Calculated properties

r2SCAN+rVV10 predicts that the reaction Ge-O + HF → Ge-F + H-O of one molecule with one Ge-O bond in GeO$_{2}$ (amorphous) (at one typical 1.75 Å bond of the attacked GeO4 unit, leaving O shared by 2 Ge with a bond angle of 132°, product-state values) (remark: a learned potential made the glass; the attacked bond doesn't fully break) has a Ge···O separation of the attacked centre and the leaving atom of 2.01 Å, a r(Ge_attacked–F_molecule) of 1.83 Å, a separation between the incoming molecule's F and the transferred H of 2.08 Å and a r(leaving O···transferred H) of 1.01 Å.